Calculations on Al$_{Si}$ (site 2 of 4) in SnSi$_2$ in P2/m, no. 10 (1 out of 16) with r2SCAN+D3(BJ)-ATM yield an energy of substitution of -0.03 eV.
With r²SCAN, we obtain for Ir$_{Pt}$ in CoPtNi$_2$ in P4mm, no. 99 (1 out of 8) a density of states N(E) averaged over approximately E$_F$ ± 0.4 eV of 1.057 states/eV per atom, a spin polarization near the Fermi level of -66.05 %, a net spin magnetic moment per cell of 30.96 Bohr magnetons and a maximum atom-resolved spin moment of 2.065 Bohr magnetons.
Calculations on the (110) surface of Cd2Mn3O8 in C2/m (10.0 Å film) with HSE06 (remark: not the ground state) yield a CBM depth below vacuum of 4.32 eV.
Calculations on La$_2$ZnCrO$_6$ in R$\bar{3}$, no. 148 with r2SCAN+rVV10 yield a maximum atom-resolved spin moment of 1.819 Bohr magnetons.